compound, symmetry, case, functional, remark, result
180° domain wall on the (110) plane of Pca2_1 ZrO2, -, with the tetragonal pattern reversed and the polar layers in register, r2SCAN+rVV10, not checked against measurements, "DW energy 156.3 mJ/m²; E_m of the whole wall for one step, with O retained in its cation tetrahedron 535.5 mJ/m²; field that eliminates the Peierls barrier for rigid wall motion at 0 K, with oxygen retained in its cation tetrahedron 33 MV/cm; change of P across the DW, with O remaining inside its cation tetrahedron 107.4 μC/cm²; dilatation normal to the domain wall -7 pm"
gas-phase dissociation SnMe3(OSiMe3)⁻ → SnMe3 + OSiMe3⁻, -, -, ωB97M-V//ωB97X-D3(BJ), not checked against measurements; the ion is at best metastable, ΔE_diss(0 K) 1.24 eV
pristine Mo(110), -, "H2 adsorbed on a full inhibitor layer of chlorotrimethylsilane (bound by SiMe3Cl → SiC3H9* + Cl*; 2.0 per nm²), 1.54 nm² periodic slab model", optB88-vdW//r2SCAN+rVV10, r2SCAN+rVV10 missed its lab check on layers' densities and losses, non-dissociative adsorption energy (negative if bound) -0.10 eV
TiSi2, Cmcm, "V_Si–F complex, most favorable of the nonequivalent Si sites, F surrounded by 3 Ti and 3 Si, counting the cost of creating the vacancy, chemical potentials of F from gaseous F2 and of Si from its elemental phase", r2SCAN+rVV10 on rescaled r2SCAN geometries, not checked against measurements, E_sol (no ZPE) -1.33 eV; energy of solution corrected for zero-point vibrations using r2SCAN frequencies -1.30 eV
W(110)/a-Al2O3/W(110) (+6.2 O/nm²), -, W atom (bonded to 1 O at 2.06 Å and 10 W at 2.69 to 3.25 Å; bonded to the added O; 4.4 Å into the electrode from the electrode's outer plane) at interstitial O (3.3 Å into the electrode from the electrode's outer plane) in a stack, r2SCAN ΔSCF, "atoms' shifts narrowly missed their lab check; one small model of the interface; the stack has a lower, rebuilt form", change in the same atom's W 4f binding energy on introducing the defect 0.22 eV
Br-loss channel forming TaO2⁻ in DEA to gaseous TaO2Br, -, -, CCSD(T)//ωB97X-D3(BJ), not checked against measurements, 0 K thermochemical threshold energy 1.49 eV
gas-phase reaction Y(OAc)3 → Y(OAc)2 + OAc, -, -, PBE0-D3(BJ), not checked against measurements; the functionals disagree widely, bond dissociation enthalpy (BDE) at 298 K 568.7 kJ mol⁻¹; reaction entropy at 298 K and 1 bar 182 J/(mol K)
InP, -, W(In) defect, r2SCAN+rVV10, this charge state isn't settled, Bader charge of the W atom in charge state 0 1.05 e
pristine Cu(111), -, "reaction [C8H17S]* + Ru(tmm)(CO)3 → [C8H17S]Ru(tmm)(CO)2* + CO (Ru(tmm)(CO)3 = tricarbonyl(trimethylenemethane)ruthenium) at a full inhibitor layer of 1-octanethiol (bound by OctSH → C8H17S* + ½ H2; 6.1 per nm²), in-plane cell area 1.48 nm², pressure of the gas 10 Pa", transition-state theory on r2SCAN+rVV10, "not checked against measurements; from a constrained structure, not a true saddle; with estimated vibrations", "log10 of the prefactor of the reaction from the adsorbed state in s⁻¹ at 250 °C 13.0; log10 of the surface reaction rate constant relative to the adsorbed state, k in s⁻¹, T = 250 °C -76.5"
gaseous Ag(dmp), -, dmp: 3-dimethylaminopropyl, PBE0-D3(BJ), -, molecular dipole 2.39 D; HOMO level -5.14 eV; theoretical HOMO–LUMO gap 3.71 eV; zero-point vibrational energy (ZPVE) 436.6 kJ mol⁻¹; standard molar entropy at 298 K 401 J/(mol K); harmonic frequency of the strongest IR band 2952 1/cm
amorphous InGaZnO_x (In/Ga/Zn molar ratio 2/3/1), -, "In atom (neighbours O at 2.09, 2.10, 2.10 and 2.25 Å; nearest metal Ga at 3.21 Å; 2.03 Å from the defect) with the most spin in its sphere at an O vacancy holding one H (charge 0; as H on metal; the missing O was bonded to 2 In, 1 Ga and 1 Zn; nearest metals In at 1.9 Å, In at 2.0 Å, In at 2.6 Å, In at 2.8 Å and Ga at 3.4 Å)", r2SCAN meta-GGA, a learned potential made the glass; this form is never the stable one in HSE06, l = 0 component of the spin population in the atom's PAW augmentation sphere 0.064 electrons; on-site p spin magnetisation within the PAW radius 0.036 electrons; d component of the site-projected spin magnetisation (PAW sphere) 0.014 electrons
Pca2₁ HfO2 with La on 6.25% and Nb on 6.25% of the cation sites, -, "(001) film, 0% biaxial strain, one Hf28La2Nb2O64 SQS", DFT-LDA, not checked against measurements, theoretical energy band gap (counting any defect levels) 3.09 eV